First-principles data

DFT (r2SCAN) predicts that TiCaN2 in R-3m, rhombohedral has a calculated smallest valence-to-conduction band gap at the same k-point of 1.344 eV.